Simulation summary

Within DFT-PBEsol, the (001) surface of CsYbI3 (Pnma) (16.6 Å film) (remark: doubtful) is found to have an E_vac − E_VBM of 3.61 eV.
a (10-10)-oriented ZrNb2CN2 surface (P-3m1, trigonal) (10.9 Å thick) was studied in DFT-PBEsol, where its mean density of states in a window of roughly ±0.2 eV centred on E_F equals 0.393 states/eV per atom.